Computed values

[optB88-vdW//rev-vdW-DF2] Hacac adsorbed on Al/Ru-terminated RuAl(110), Hacac: acetylacetone (enol) (remark: the same calculation in rev-vdW-DF2 missed its lab check): binding energy to the surface (negative if bound) = -1.76 eV, E_f [CH4(g)/H2O(g)/H2(g) reference] = 3.47 eV
[optB88-vdW//rev-vdW-DF2] CH3CH2I adsorbed on the Mo(110) surface with 2.3 preadsorbed acetylacetonate ligands per nm², 1.75 nm² cell, acac: acetylacetonate (remark: the same calculation in rev-vdW-DF2 missed its lab check on clean surfaces; the layer has a lower arrangement that the search missed): binding energy to the surface (negative if bound) = -1.09 eV